Simulation summary

Compound	Symmetry	Theory	Theoretical E_gap [eV]
Pb2S3	C2/c	M06-SX	1.4
SnGe5Se6	P2/m	HSE	0.0